{"formula": "ordered Cd0.4Zn0.6S0.4Se0.6", "sg": "#44", "case": "under uniaxial strain of -0.75% in the [010] direction", "xc": "DD-PBE0", "calculated band gap [eV]": 2.06}
{"formula": "ordered BeS0.2Se0.8", "sg": "#160", "xc": "HSE06 hybrid DFT", "calculated band gap [eV]": 3.45}
{"formula": "SnC", "sg": "P42/mnm", "xc": "HISS", "calculated band gap [eV]": 2.33}
{"formula": "In2Ga2N3As", "sg": "#25", "case": "+2.4% biaxial strain parallel to (010)", "xc": "HSE03", "calculated band gap [eV]": 0.00}